formula, symmetry, case, method, result
CsCl-type RhIn, Pm3̄m, -, SG4, N(E) within ~0.2 eV of E_F 0.608 states/eV per atom; ⟨v_F⟩ 3.773 10⁵ m/s
Y4SiO8, C2/m, at 6 GPa, r²SCAN, maximum first-shell bond length around yttrium 2.482 Å; change in cell volume -3.757 %
Ag1 Pd5, P4/mmm, -, r²SCAN, N(E) within ~0.2 eV of E_F 1.611 states/eV per atom
Mo2 Se5 Te3 V1 W1, Pm, under an applied pressure of 6 GPa, r²SCAN+D3(BJ), atomic volume 20 A^3/atom
Re3Pd5, Cmmm, -, GGA-PBEsol, ρ 15.70 g/cm^3; mean distance to the closest neighbouring atom 2.672 Å; a-axis length 7.660 Å; b 7.957 Å; unit-cell parameter c 3.786 Å; average Re-site bond length (12 nearest neighbors) 2.727 Å
Co1 Ni6 Sb1, P4/mmm, "(110) biaxial strain, ε = +0.5%", r²SCAN, calculated electronic band gap 0.0 eV
Hf2 La2 O5 Se2, I4/mmm, -, HSE, calculated electronic band gap 2.8 eV
Hf5NbC3, P31m, -, HSE, calculated electronic band gap 0.0 eV
Au6 Cr1 In1, P4/mmm, FM, r²SCAN-L, N(E) within ~0.4 eV of E_F 0.400 states/eV per atom; spin polarization near the Fermi level 6.51 %; maximum atom-resolved spin moment 3.861 μ_B
La2 O4 Pb1, Fd3̄m, -, MACE-MPA-0 (machine-learned potential), atomic volume 20 A^3/atom
Li2 Mn1 O6 Te1, R3, "two-up, one-down spin sequence", r²SCAN, total magnetic moment per atom 0.1 μB/atom
C₁₈H₈B₂N₄O₄, P1̄, under an applied pressure of 3 GPa, EV93, calculated minimum direct band gap 0.811 eV